With MS0, we obtain for the (0001) surface of Ta [P6_3/mmc] (thickness t = 13.7 Å) (remark: doubtful: it includes the strain energy of another functional's geometry) a surface energy γ of 3.57 J/m². Experiment gives Ta (Im-3m) a mean surface energy of 2.5 J/m² (at the melting point).
Calculations on the (110) surface of Al1 Mo1 Ti1 W1 [F-43m] (thickness t = 8.8 Å) with PBEsol yield a surface energy γ of 2.32 J/m².
With WC, we obtain for the (010) surface of Pb3 S1 Se2 [P2_1/m] (thickness t = 4.3 Å) (remark: doubtful: it includes the strain energy of another functional's geometry) a surface energy γ of 0.30 J/m².
With HSE03+SOC, we obtain for the (010) surface of Ag3 F2 Se1 [Immm] (thickness t = 10.3 Å) (remark: doubtful: it includes the strain energy of another functional's geometry) a surface energy γ of 0.18 J/m².
With HSE06, we obtain for the (11-20) surface of Mg2 S3 Te2 Zn3 [R3m] (thickness t = 4.1 Å) a surface energy γ of 0.29 J/m².
With PBEsol, we obtain for the (001) surface of Ge1 Ti3 [Cmcm] (thickness t = 9.1 Å) a surface energy γ of 2.04 J/m².
Calculations on the (100) surface of As1 Ba1 Ga1 Rh2 [I4mm] (thickness t = 6.3 Å) with r²SCAN+SOC (remark: doubtful: it includes the strain energy of another functional's geometry) yield a surface energy γ of 1.18 J/m².
With r²SCAN+SOC, we obtain for the (001) surface of Nb2 Pt3 [Immm] (thickness t = 7.1 Å) (remark: doubtful: it includes the strain energy of another functional's geometry) a surface energy γ of 2.60 J/m².
With r2SCAN, we obtain for the (001) surface of CoNi2 [C2/c] (12.0 Å film) a surface energy γ of 2.21 J/m².
With WC, we obtain for the (100) surface of Ca2 Pd2 Sr1 [P4/mbm] (thickness t = 7.9 Å) (remark: doubtful: it includes the strain energy of another functional's geometry) a surface energy γ of 0.79 J/m².
With PBEsol, we obtain for the (010) surface of As1 Au1 Te4 [C2/m] (thickness t = 8.4 Å) a surface energy γ of 0.50 J/m².
Calculations on the (110) surface of At1 H4 N1 [P-43m] (thickness t = 6.2 Å) with HSE06 yield a surface energy γ of 0.11 J/m².
Calculations on the (11-20) surface of Al4 In1 P3 Sb2 [R3m] (thickness t = 6.2 Å) with PET-OMAD-S (machine-learned potential) yield a surface energy γ of 0.70 J/m².
Calculations on the (100) surface of Ag2 Au1 In1 [I4/mmm] (thickness t = 4.1 Å) with TM (remark: doubtful: it includes the strain energy of another functional's geometry) yield a surface energy γ of 1.16 J/m².
Calculations on the (110) surface of Al3 Cu1 Rh2 [P4/mmm] (thickness t = 8.3 Å) with r2SCAN yield a surface energy γ of 1.78 J/m².
With SevenNet-0 (machine-learned potential), we obtain for the (101) surface of N2 O1 Zr2 [I4/mmm] (thickness t = 7.5 Å) a surface energy γ of 0.83 J/m².
With r2SCAN, we obtain for the (100) surface of PtTe5 [P2/m] (15.3 Å film) a surface energy γ of 0.25 J/m².
Calculations on the (010) surface of Zn5S2SeTe2 [Cm] (6.0 Å film) with r2SCAN yield a surface energy γ of 0.39 J/m².
With r2SCAN, we obtain for the (100) surface of CaRh2Ge2 [I4/mmm] (8.2 Å film) a surface energy γ of 1.53 J/m².
Calculations on the (010) surface of ordered In0.5Al0.5S [Ima2] (thickness t = 9.0 Å) with r2SCAN yield a surface energy γ of 0.28 J/m².
Calculations on the (001) surface of Mg2 Pd4 Sn3 [C2/m] (thickness t = 9.1 Å) with HSE12 (remark: doubtful: it includes the strain energy of another functional's geometry) yield a surface energy γ of 1.01 J/m².
With HSE06, we obtain for the (0001) surface of Ag2 Al3 [R-3m] (thickness t = 10.8 Å) (remark: doubtful: it includes the strain energy of another functional's geometry) a surface energy γ of 1.10 J/m².
Calculations on the (110) surface of Mo1 Sb1 Ti2 [P4/mmm] (thickness t = 4.8 Å) with HSE06 (remark: doubtful: it includes the strain energy of another functional's geometry) yield a surface energy γ of 1.36 J/m².
Calculations on the (100) surface of Cu1 La1 S2 [Pnma] (thickness t = 14.3 Å) with r2SCAN yield a surface energy γ of 0.55 J/m².
Calculations on the (110) surface of Co1 Sb1 Sc4 [C2/c] (thickness t = 12.8 Å) with r²SCAN+rVV10 yield a surface energy γ of 1.06 J/m².
With r2SCAN, we obtain for the (100) surface of Bi2 La2 P1 Sc2 [I4/mmm] (thickness t = 4.8 Å) a surface energy γ of 0.79 J/m².
Calculations on the (100) surface of orthorhombic YFeO3 [Pnma] (11.1 Å film) with MACE-MPA-0 (machine-learned potential) yield a surface energy γ of 1.12 J/m².
With PBEsol, we obtain for the (10-10) surface of Ru3 V1 [P6_3/mmc] (thickness t = 4.7 Å) a surface energy γ of 2.80 J/m².
With HSE06, we obtain for the (110) surface of Ir1 La3 Pt1 [C2/m] (thickness t = 8.2 Å) (remark: doubtful: it includes the strain energy of another functional's geometry) a surface energy γ of 0.96 J/m².
Calculations on the (10-10) surface of Fe1 Pt5 [P-62m] (thickness t = 8.2 Å) with SevenNet-0 (machine-learned potential) yield a surface energy γ of 1.65 J/m².
With r²SCAN+rVV10, we obtain for the (110) surface of Cl6 Cs2 Fe1 Li1 [Fm-3m] (thickness t = 10.6 Å) (remark: not the ground state; doubtful: it includes the strain energy of another functional's geometry) a surface energy γ of 0.30 J/m².
Calculations on the (11-20) surface of CsRbCd2P2 [P-3m1] (11.0 Å film) with PET-MAD-S 1.6 (machine-learned potential) yield a surface energy γ of 0.46 J/m².